At the PET-OMAD-S (machine-learned potential) level, hexagonal Ti<sub>6</sub>Si<sub>2</sub>As [P-62m] shows a ΔH<sub>f</sub> of -0.79 eV/atom.

At the MACE-MPA-0 (machine-learned potential) level, orthorhombic SrLaIr<sub>4</sub>Ge<sub>4</sub> [Cmmm] shows a ΔH<sub>f</sub> of -0.71 eV/atom.

At the DFT (PBEsol) level, PbTiAlSnO6 [Pm] shows a ΔH<sub>f</sub> of -2.18 eV/atom.

According to DFT (PBEsol), tetragonal NaHg<sub>2</sub>GaTe<sub>4</sub> [I-42m] has a ΔH<sub>f</sub> of -0.32 eV/atom.

At the HSE06 hybrid DFT level, trigonal La<sub>6</sub>Cu<sub>2</sub>SiGeSe<sub>14</sub> [P3] shows a ΔH<sub>f</sub> of -1.65 eV/atom.

According to HSE06 hybrid DFT, tetragonal Ge<sub>4</sub>S<sub>2</sub>SeTe [P4mm] (remark: doubtful: it includes the strain energy of another functional's geometry) has a ΔH<sub>f</sub> of -0.08 eV/atom.

At the r²SCAN+D3(BJ) level, triclinic Si<sub>3</sub>GeN<sub>4</sub>O<sub>2</sub> [P1] (remark: doubtful: it includes the strain energy of another functional's geometry) shows a ΔH<sub>f</sub> of -1.57 eV/atom.

According to vdW-DF-cx, tetragonal In<sub>3</sub>Ga<sub>2</sub>Al<sub>2</sub>Sb<sub>7</sub> [I-4m2] (remark: doubtful: it includes the strain energy of another functional's geometry) has a ΔH<sub>f</sub> of -0.06 eV/atom.

According to r²SCAN-L, orthorhombic HfWPt<sub>4</sub> [Pmmm] has a ΔH<sub>f</sub> of -0.64 eV/atom.

According to DFT-LDA, trigonal In<sub>2</sub>Ga<sub>2</sub>SbAs<sub>3</sub> [P3m1] (remark: doubtful: it includes the strain energy of another functional's geometry) has a ΔH<sub>f</sub> of -0.18 eV/atom.

According to MS2, CaHe2ZrF6 [Fm-3m] (remark: doubtful: it includes the strain energy of another functional's geometry) has a ΔH<sub>f</sub> of -3.02 eV/atom.

At the AM05 level, orthorhombic Y<sub>2</sub>MnFe<sub>3</sub>Al<sub>4</sub>C<sub>2</sub> [Fmmm] (remark: doubtful: it includes the strain energy of another functional's geometry) shows a ΔH<sub>f</sub> of -0.37 eV/atom.

At the HSE06 hybrid DFT level, tetragonal LiAlSiSe<sub>4</sub> [I-4] shows a ΔH<sub>f</sub> of -0.91 eV/atom.

At the HSE06 hybrid DFT level, trigonal Al<sub>2</sub>B<sub>4</sub>As<sub>3</sub>Sb<sub>3</sub> [P3m1] shows a ΔH<sub>f</sub> of 0.03 eV/atom.

According to DFT (PBEsol), MgTa2C [P63/mmc] has a ΔH<sub>f</sub> of -0.34 eV/atom.

According to r²SCAN+D3(BJ), cubic Na<sub>3</sub>AgI<sub>3</sub>Br [Pm-3m] has a ΔH<sub>f</sub> of -1.43 eV/atom.

At the optB86b-vdW level, trigonal Sc<sub>2</sub>YAl<sub>3</sub>N<sub>6</sub> [P3m1] (remark: doubtful: it includes the strain energy of another functional's geometry) shows a ΔH<sub>f</sub> of -1.62 eV/atom.

According to DFT (PBEsol), trigonal NaInRuH₆ [P312, no. 149] has a ΔH<sub>f</sub> of -0.13 eV/atom.

According to r2SCAN meta-GGA, rhombohedral CuAuV<sub>2</sub>O<sub>6</sub> [R3] (remark: doubtful: it relaxed to a cell whose proportions differ from the given one's by over 8%) has a ΔH<sub>f</sub> of -1.68 eV/atom.

At the vdW-DF-cx level, Sc2In3YN6 [C2/m] (remark: doubtful: it includes the strain energy of another functional's geometry) shows a ΔH<sub>f</sub> of -0.96 eV/atom.

At the r2SCAN meta-GGA level, eta-AuSn<sub>4</sub> [Ccce] shows a ΔH<sub>f</sub> of 0.03 eV/atom. When AuSn4 (η, PtSn4 type, Aea2) is measured, the formation enthalpy is -39.5 kJ/mol.

At the LAK level, monoclinic CsRb<sub>3</sub>Te<sub>4</sub> [Pm] (remark: doubtful: it includes the strain energy of another functional's geometry) shows a ΔH<sub>f</sub> of -1.01 eV/atom.

According to PET-OMat-S (machine-learned potential), rhombohedral CsKPdH<sub>2</sub> [R3m] has a ΔH<sub>f</sub> of -0.25 eV/atom.

At the r²SCAN+SOC level, monoclinic Ag<sub>2</sub>ZnSiS<sub>2</sub>Te<sub>2</sub> [C2] shows a ΔH<sub>f</sub> of -0.38 eV/atom.

At the DFT (PBEsol) level, orthorhombic BaO<sub>4</sub>IBr [Aea2] shows a ΔH<sub>f</sub> of -1.00 eV/atom.

According to r2SCAN meta-GGA, tetragonal Ag<sub>2</sub>CdSnTe<sub>4</sub> [I-42m] has a ΔH<sub>f</sub> of -0.27 eV/atom.

According to HSE06 hybrid DFT, tetragonal AgZr<sub>2</sub>Sn [I4/mmm] has a ΔH<sub>f</sub> of -0.34 eV/atom.

According to SevenNet-0+D3(BJ) (machine-learned potential), monoclinic Hf<sub>3</sub>ZrS<sub>8</sub> [P2/m] has a ΔH<sub>f</sub> of -1.59 eV/atom.

At the LAK level, tetragonal TiPtAl<sub>2</sub> [P4/mmm] shows a ΔH<sub>f</sub> of -0.74 eV/atom.

According to LAK, monoclinic Ga<sub>3</sub>AlSb<sub>4</sub> [Pm] (remark: doubtful: it includes the strain energy of another functional's geometry) has a ΔH<sub>f</sub> of -0.25 eV/atom.

According to RPA@r²SCAN, NbCoSi [F-43m] has a ΔH<sub>f</sub> of -0.55 eV/atom.

At the DFT-LDA level, rhombohedral BaBi<sub>2</sub>Te<sub>4</sub> [R-3m] shows a ΔH<sub>f</sub> of -0.65 eV/atom.